First-principles data

β-Si$_3$N$_4$(0001) termination carrying 6.0 NH$_2$ + 6.0 NH per nm², C atom (in a molecule with no bond to the surface; bonded to H, 2 C and Ru; one of 8 alike) of intact adsorbed Ru(EtCp)2, coverage = 0.67/nm2 by r2SCAN+rVV10 → bond length C-H 1.08 Å, bond length C-C 1.43 Å, bond length C-Ru 2.18 Å, height above the adsorbate-free surface's top heavy atom 4.7 Å
hydroxylated hexagonal La$_2$O$_3$(0001) surface at a coverage of 10.0 OH nm⁻², C atom (in C4H10Al; bonded to 2 H, C and Al; one of 2 alike) of the adsorbed product of the step O-H* + AlEt3 → O-AlEt2* + C2H6, coverage = 0.83/nm2 by r2SCAN+rVV10 (remark: one of several forms of this termination; the surface is metastable, as it has a lower form; the product may have lower forms) → bond length C-H 1.10 Å, bond length C-C 1.54 Å, bond length C-Al 2.00 Å, height above the adsorbate-free surface's top heavy atom 2.3 Å